First-principles data

r²SCAN predicts that AgBe2BTe4 [I-42m, no. 121] has an energy of formation of -0.14 eV per atom.